First-principles data

## clean C54 TiSi₂(001) surface, surface Ti atom (bonded to H and 8 Si, and to C and Si of the adsorbate; level with the adsorbate-free surface's top heavy atom) beside reacted SiMe3(OMe) (split into C3H9Si (on Si and Ti) and CH3O (on Ti)), areal coverage of 0.64 per square nanometer
RPBE ΔSCF on r2SCAN+rVV10 geometries results
remark: its lab check passed, but had no case like this; the thin slab distorts; the surface is metastable, as it has a lower form; its calibration, in a metal, may not carry over; other products may be lower
Ti 2p3/2 core-level binding energy relative to E_F (calibrated against one experimental peak): 453.84 eV

## hydroxylated anatase TiO₂(001) at a terminal OH coverage of 4.7 nm⁻², surface Ti atom (bonded to 6 O; 1.4 Å below the adsorbate-free surface's top heavy atom) beside intact adsorbed Si(nPr)(OMe)3, areal coverage of 0.78 per square nanometer
r2SCAN ΔSCF on r2SCAN+rVV10 geometries results
remark: its lab check passed, but had no case like this; the real surface's full reconstruction is left out; its calibration, in a metal, may not carry over; less sure for a transition metal in a compound
binding energy E_b of the titanium 2p3/2 level with respect to the vacuum level of the surface without adsorbates (calibrated to one measured line): 463.32 eV